## Mg5ZrIr6 [Cmmm]
r²SCAN results
unscreened plasma energy of the conduction electrons: 6.64 eV
minimum unscreened plasma energy over polarizations: 6.39 eV
energy of the lowest plasmon mode: 18.47 eV
localized surface plasmon resonance quality factor −ε_1/ε_2 at 633 nm: 0.13
solar absorptance of an opaque sample: 34 %
light transmittance τ_v of a 10 nm layer: 28 %

## orthorhombic Ta2CuSi [Amm2, orthorhombic]
r²SCAN results
unscreened plasma energy of the conduction electrons: 4.33 eV
minimum unscreened plasma energy over polarizations: 4.06 eV
energy of the lowest plasmon mode: 19.65 eV
solar absorptance of an opaque sample: 47 %
light transmittance τ_v of a 10 nm layer: 25 %
spectral width of the indefinite-permittivity range: 0.00 eV

## CaMg12Zn5 [Immm]
r²SCAN results
unscreened plasma energy of the conduction electrons: 4.99 eV
minimum unscreened plasma energy over polarizations: 4.89 eV
energy of the lowest plasmon mode: 11.10 eV
localized surface plasmon resonance quality factor −ε_1/ε_2 at 633 nm: 1.5
solar absorptance of an opaque sample: 18 %
light transmittance τ_v of a 10 nm layer: 21 %

## trigonal Ru3P2 [P-3m1, trigonal]
r²SCAN results
unscreened plasma energy of the conduction electrons: 5.35 eV
minimum unscreened plasma energy over polarizations: 4.86 eV
solar absorptance of an opaque sample: 45 %
light transmittance τ_v of a 10 nm layer: 24 %
average imaginary part of the interband relative permittivity (800–2500 nm): 23